compound & space group & case & functional & remark & result \\
\hline
SrAg2Si2 & I4/mmm & +2% biaxial strain in the (001) plane & r²SCAN & - & density of states within about 0.2 eV of the Fermi energy 0.310 states/eV per atom; ΔE vs. the undeformed cell 5.496 meV/atom; mean biaxial stress (tension positive) 2.182 GPa \\
L12 TiPd3 & Pm-3m & - & r²SCAN & - & density of states within about 0.2 eV of the Fermi energy 0.511 states/eV per atom; mean Fermi speed 2.264 10⁵ m/s; G_VRH 94.65 GPa; Hill-averaged Young's modulus 245.0 GPa; stiffness matrix element C11 289.2 GPa; stiffness matrix element C12 153.2 GPa \\
CuAu & Pm3̄m, #221 & constrained to the PdCu lattice & r2SCAN-L & - & density of states within about 0.2 eV of the Fermi energy 0.284 states/eV per atom; mean Fermi speed 11.37 10⁵ m/s \\
MnCu₂Pt₂ & R3̄m, #166 & - & r2SCAN+rVV10 & not the ground state & density of states within about 0.2 eV of the Fermi energy 0.557 states/eV per atom; spin polarization P close to the Fermi level -26.06 %; maximum local spin moment 3.802 μB \\
Pd₇Hf & Fm3̄m, #225 & under an applied pressure of 3 GPa & r²SCAN & - & density of states within about 0.2 eV of the Fermi energy 0.795 states/eV per atom \\
Ga₂Co₄TaSc & P6̄m2, #187 & - & N12 & - & density of states within about 0.2 eV of the Fermi energy 1.026 states/eV per atom; spin polarization P close to the Fermi level -18.96 %; maximum local spin moment 0.315 μB \\
Ti5WPt4 & P4/mmm & - & AM05 & - & density of states within about 0.2 eV of the Fermi energy 1.068 states/eV per atom \\
Cu₅Ir & R32, #155 & -0.75% (101̄0) biaxial strain & r²SCAN & - & density of states within about 0.2 eV of the Fermi energy 0.435 states/eV per atom; ΔE vs. the undeformed cell 1.113 meV/atom; mean biaxial stress (tension positive) -1.960 GPa \\
Co₃MoW₂ & Pmm2, #25 & - & WC & - & density of states within about 0.2 eV of the Fermi energy 1.155 states/eV per atom \\
ZnAuRhTa & I4̄m2, #119 & - & SCAN & - & density of states within about 0.2 eV of the Fermi energy 0.938 states/eV per atom; mean Fermi speed 2.389 10⁵ m/s \\
ordered Ta₀.₂Nb₀.₈C & R3̄m, #166 & under an applied pressure of 6 GPa & r²SCAN & - & density of states within about 0.2 eV of the Fermi energy 0.364 states/eV per atom \\
Ni₂YLaGe₄ & Amm2, #38 & -0.75% (001) biaxial strain & BLYP & - & density of states within about 0.2 eV of the Fermi energy 0.445 states/eV per atom \\
SnAuCu & I4/mmm, #139 & +3% (001) biaxial strain & r²SCAN & - & density of states within about 0.2 eV of the Fermi energy 0.319 states/eV per atom; mean biaxial stress (tension positive) 2.429 GPa \\
face-centered cubic gold & - & +1.5% biaxial strain in (111), no Poisson relaxation & HSEsol & - & density of states within about 0.2 eV of the Fermi energy 0.238 states/eV per atom; mean Fermi speed 16.33 10⁵ m/s \\
Sc₅Si₄ & C2/m, #12 & - & r²SCAN & - & density of states within about 0.2 eV of the Fermi energy 0.634 states/eV per atom; G_VRH 66.58 GPa; Hill-averaged Young's modulus 162.6 GPa; ν_VRH 0.221; longitudinal sound speed in the polycrystalline material 7.492 km/s; isotropic aggregate VS 4.482 km/s \\
Ir₂Mn & Cmcm, #63 & - & PBEsol & not the ground state; doubtful & density of states within about 0.2 eV of the Fermi energy 0.961 states/eV per atom \\